Computed values

Q: What does optB88-vdW on rev-vdW-DF2 geometries give for an ordered monolayer of the phosphonic acid C11H25O4P (R-PO(OH)2 → RPO3H* + H*, R = 11-hydroxyundecyl, H* on a surface anion) on bare monoclinic HfO2(001) (remark: this kind of calculation missed its lab check; at one density or more, includes a rearrangement of the surface; at one density or more, protons moved, so the layer isn't quite the equation's product)?
A: The optimal packing density in terms of energy per molecule, comparing 2.53 and 3.79 is 2.53 molecules/nm².

Task: estimate the rev-vdW-DF2 result for Ir(CH2CHCH2)(CO)2* → Ir(CH2CHCH2)(CO)* + CO* on Si-terminated IrSi(011) (lattice parameters b < a < c) (remark: this method missed its lab check; the barrier may be too low, as DFT didn't follow the whole path).
Answer: forward activation barrier from the adsorbed reactant 0.60 eV

Q: What does harmonic transition-state theory on RPBE//rev-vdW-DF2 give for HF* → F* + H* on F-precovered Rh(111) (13.9 F atoms/nm²) (1.01 nm² cell) (remark: an adsorbed state may be short-lived; the reactant is unbound in this method, so this means little)?
A: The log10 k_fwd (s⁻¹) at 200 °C is -11.9, the log10 k_fwd (s⁻¹) at 300 °C is -7.7 and the log10 k_fwd (s⁻¹) at 400 °C is -4.7.

Task: estimate the GGA-PBEsol result for wurtzite GaN with Sc on 50% of the cation sites ((0001) film at 0% biaxial strain, one quasi-random Ga24Sc24N48 cell, single domain) (remark: the same calculation in r2SCAN+rVV10 missed its lab check).
Answer: effective piezoelectric coefficient d33,f of a clamped film along the film normal 19.70 pm/V

Q: What does HISS give for interstitial H near the interface of pseudomorphic Si0.5Ge0.5 on Si(001) (0.0 Å into the Si from interface 1, bonded to 1 Ge + 1 Si at charge +1, bonded to 1 Si at charge -1) (remark: one site in one model; the same calculation in HSE06 missed its lab check)?
A: The ε(+1/-1) − E_VBM, Si0.5Ge0.5 is 0.45 eV.

Q: What does LAK on r²SCAN geometries give for a Zn atom (neighbours O at 1.99, 1.99, 1.99 and 2.01 Å; nearest metal Zn at 2.86 Å; 3.8 Å from the defect) at an O vacancy (charge +1; the missing O was bonded to 2 Ga and 1 Zn; nearest metals Ga at 1.6 Å, Ga at 1.9 Å, Zn at 2.1 Å, Zn at 3.8 Å and Ga at 3.8 Å) in amorphous InGaZnO_x (In/Ga/Zn molar ratio 1/3/2) (remark: not checked against measurements; a learned potential made the glass; the isotropic part lacks core polarization; this form is never the stable one in HSE06)?
A: The contact hyperfine coupling to the Zn-67 nucleus is 16.6 MHz, the ⁶⁷Zn HFC tensor principal value of least magnitude is 15.0 MHz, the intermediate-magnitude ⁶⁷Zn A-tensor principal component is 15.5 MHz and the ⁶⁷Zn HFC tensor principal value of greatest magnitude is 19.2 MHz.

Q: What does ωB97M-V//ωB97X-D3(BJ) give for the ligand-exchange pathway from Ti(CH3)Cl3 + Si2H6 to TiH(CH3)Cl2 + SiH3SiH2Cl in the gas phase (remark: not checked against measurements)?
A: The enthalpic barrier at 298 K from infinitely separated reactants along the singlet reaction path is 115.1 kJ mol⁻¹.

Q: What does r²SCAN ΔSCF on r²SCAN+rVV10 geometries give for a C atom (in C3H7O; bonded to 3 H and C; one of 2 alike) of reacted iPrOH (split into C3H7O (on Si) and H (on O)) on dried a-SiO2 with strained, exposed Si atoms and 1.4 free OH groups per nm² (coverage 0.69 per nm²) (remark: not checked against measurements; one small patch, and a learned potential made the glass; the surface is metastable, as it has a lower form; other products may be lower)?
A: The core-level C 1s binding-energy shift (relative to C bonded to 3 H and C in gaseous iPrOH) is -0.35 eV, the initial-state part of the C 1s shift (relative to C bonded to 3 H and C in gaseous iPrOH) is 0.45 eV and the final-state (screening) part of the C 1s shift (relative to C bonded to 3 H and C in gaseous iPrOH) is -0.80 eV.

Task: estimate the r²SCAN+rVV10 result for a free-standing (001) film of 6 cation layers cut from polar orthorhombic (Pca21) ZrO2 (polar axis c, with 2 × (OH⁻ added on the positive face and H⁺ added on the negative face) per 27 Å² cell, faces named by its polarization as cut) (remark: not checked against measurements; the film left that phase as it relaxed, and what it became depends on the search).
Answer: slab energy in excess of the bulk crystal and free H2O at 0 K, divided by the total area of both surfaces 0.448 J/m^2 and total energy referenced to the bulk monoclinic (P21/c) crystal and isolated H2O molecules at T = 0 K 159.0 meV per cation

Q: What does r²SCAN+rVV10 give for the reaction SiH2(g) → SiH2* (addition to dangling bonds; the Si atom bridges the two sites) at two neighbouring top atoms (bare C and bare C) on otherwise H-saturated 4H-SiC(000-1) (0.98 nm² cell)?
A: The final-state Si–C bond length (shorter of the two bonds formed) is 1.94 Å and the longer of the two new Si-C bond distances in the product is 1.94 Å.

Task: estimate the DD-PBE0 on HSE06 geometries result for hydrogen in an interstitial position complexed with hydrogen in an interstitial position in rutile TiO2 (charge +1, spin 1/2, about C1 symmetry, nucleus: H with 1 O at 0.98 Å, part of the defect, 6.18 Å from the atom with the most spin) (remark: this charge is never the stable one).
Answer: isotropic ¹H HFCC a_iso 0.00 MHz, ¹H dipolar hyperfine coupling T (A∥ = a_iso + 2T) 0.27 MHz and atomic spin population (Voronoi partitioning) 0.000 electrons

Q: What does r²SCAN + SOC + Boltzmann transport with a constant mean free path give for Sc2Ni2In (P4/mbm, tetragonal) (r2SCAN structure) (remark: the same calculation in r2SCAN missed its lab check; so anisotropic that a polycrystal's value can lie far from the mean)?
A: The Hall carrier concentration n_H at 295 K (from the magnitude of the mean R_H) is 1.73 ×10²² cm⁻³ and the μ_Hall/ℓ (T = 295 K, MFP ℓ in nm) is 1.97 cm²/(V s).

Q: What does scalar-relativistic LDA give for an isolated pair of neutral Cd and Ba atoms (lowest electronic state found, relative to the separate atoms) (remark: not checked against measurements)?
A: The interaction energy ΔE_int at 0.35 Å is 9622.8 eV, the interaction energy ΔE_int at 0.4 Å is 6719.7 eV, the interaction energy ΔE_int at 0.45 Å is 4840.5 eV, the interaction energy ΔE_int at 0.5 Å is 3566.7 eV, the interaction energy ΔE_int at 0.6 Å is 1989.4 eV and the interaction energy ΔE_int at 0.7 Å is 1164.4 eV.

Q: What does GGA-PBEsol give for the band of the Ge-H stretch of GeH bonded to three Ge (one mode per cell) at the reacting site after the step O-H* + MoO2Cl2 → O-MoO2Cl* + HCl on germanium (100)-(2×1) surface with one OH group and one hydrogen atom per dimer and the groups lined up on one side of the row (1.3 nm² cell) (remark: not checked against measurements; the product may have lower forms)?
A: The IR band intensity per simulation cell (electric field along the surface normal) is 1.8 km/mol.

Task: estimate the transition-state theory on r²SCAN+rVV10 result for the reaction Si-C + NH3 → Si-NH2 + H-C of one molecule with one Si-C bond in a-SiBCN containing 8 at.% H (Si28B24N54C8H10 cell) (at one 1.82 Å bond picked as typical, with the attacked Si bonded to 3 N and 1 C, and the leaving C to 2 B and 2 Si at angles of 104°, 111° and 119° to the bond) (remark: not checked against measurements; the glass is a bond-switching model; other bonds change too; this glass's gap and easiest reactions may be those of defects; may be several orders of magnitude too high; no tunnelling or back reaction).
Answer: log10(k/s⁻¹) at 25 °C, with the molecule already next to the bond 5.0 and decadic logarithm of the rate in s⁻¹, normalised per bond, with the dissolved molecules in equilibrium with 1 bar of gas at 25 °C -148.3

Q: What does r²SCAN+rVV10 on r²SCAN geometries give for an added indium atom in amorphous silicon oxycarbide with 9% C and no H (mean over cells' lowest sites) (remark: not checked against measurements; the glass is a bond-switching model; charge or spin leaves the guest in some cells)?
A: The (+/0) CTL above the VBM is 3.78 eV.

Task: estimate the harmonic transition-state theory on optB88-vdW//rev-vdW-DF2 result for the fragmentation of the cyclic adsorbate CH(SiCl)CHCHCHCH into Cp and SiCl adspecies on the silicon-terminated (112) facet of tetragonal MoSi2 (remark: the same calculation in rev-vdW-DF2 missed its lab check on barriers; the surface itself rearranges; a lower minimum than the products' lies just after the saddle).
Answer: base-10 logarithm of the per-site reverse rate constant in s⁻¹ at 300 °C and unit coverages 9.5

Q: What does r²SCAN give for an O atom (bonded to 2 In and 1 Zn at 1.99 to 2.08 Å) in a-InGaZnO4 at a low density of 4.75 g/cm³ (defect-free, quenched sample 7) (remark: such values missed their lab check; a learned potential made the glass)?
A: The electric quadrupole coupling constant C_Q of the O-17 nucleus is 4.83 MHz and the electric-field-gradient (EFG) asymmetry η is 0.56.

Q: What does harmonic transition-state theory on optB88-vdW//rev-vdW-DF2 give for the reaction cyclo[CH(SiH)CHCHCHCH]* → (Cp)* + SiH* on Si-terminated TaSi2(10-12) (remark: the same calculation in rev-vdW-DF2 missed its lab check on barriers)?
A: The log10 k_fwd (s⁻¹) at 200 °C is 7.6, the log10 k_fwd (s⁻¹) at 300 °C is 8.8, the log10 k_fwd (s⁻¹) at 400 °C is 9.7 and the base-10 logarithm of the per-site reverse rate constant in s⁻¹ at 300 °C and unit coverages is 8.3.

Q: What does transition-state theory on optB88-vdW//r²SCAN+rVV10 give for the reaction Mo(NMe2)4 → Mo(NMe2)3* + NMe2* (Mo(NMe2)4 = tetrakis(dimethylamido)molybdenum) at a full inhibitor layer of acetic acid (bound by AcOH → C2H3O* + O* + ½ H2; 3.9 per nm²) on bare Mo(110) (1.54 nm² cell, gas at 10 Pa) (remark: not checked against measurements; from a constrained structure, not a true saddle; the adsorbed precursor is ionized, so this holds only at about one per cell; the inhibitors move aside, over an unknown barrier; the product can fall back, so it assumes a further step that takes 1 s; the top may be a constrained point on the way into the layer; with estimated vibrations)?
A: The log10(r_net / s⁻¹) per site at 150 °C, competing reactions neglected is -13.1, the log10(r_net / s⁻¹) per site at 250 °C, competing reactions neglected is -13.3 and the log10(r_net / s⁻¹) per site at 350 °C, competing reactions neglected is -13.9.

Q: What does transition-state theory on r²SCAN+rVV10 give for the reaction Hf(NMe2)4 → C8H23HfN4* + H* (by C-H scission; Hf(NMe2)4 = tetrakis(dimethylamido)hafnium) at a full inhibitor layer of butanethiol (bound by BuSH → C4H9S* + ½ H2; 5.4 per nm²) on clean platinum (111) surface (1.67 nm² cell, gas at 10 Pa) (remark: not checked against measurements; a higher saddle may lie on the way; a surface atom is drawn up, over an unknown barrier; an unconfirmed saddle; with estimated vibrations)?
A: The Arrhenius E_a of the reaction from the adsorbed state at 250 °C is 2.39 eV, the log10 of the first-order pre-exponential factor for reaction of the adsorbed species in s⁻¹ at 250 °C is 9.2, the base-10 logarithm of the unimolecular rate constant from the adsorbed state in s⁻¹ at 250 °C is -13.8 and the log10 of the fraction of impinging molecules that react at 250 °C is -28.0.

Q: What does GGA-PBEsol give for the band of the bend of OH bonded to three La (mixed with the bend of OH bonded to two La; the 5th highest in wavenumber of 6 such; 6 modes per cell) on hydroxylated hexagonal La2O3(0001) at a coverage of 10.0 OH per nm² (1.2 nm² cell) (remark: such values missed their lab check in r2SCAN+rVV10; one of several forms of this termination)?
A: The harmonic freq. (intensity-weighted avg.) is 535 cm-1.

Task: estimate the r²SCAN-D4//ωB97X-D3(BJ) result for gaseous Pd(O2CH)⁺ (singlet, cation of: (formato)palladium).
Answer: singlet–triplet electronic energy gap (E_T − E_S) 0.22 eV

Task: estimate the B3LYP-D4/C-PCM with no outer waters result for the triply charged cation [In(NH2OH)(H2O)5]³⁺ in water (octahedral, singlet, ligand bound by 1 O on N, protonated at amine N; ligand, in any protonation state: hydroxylamine).
Answer: highest harmonic frequency 3793 cm-1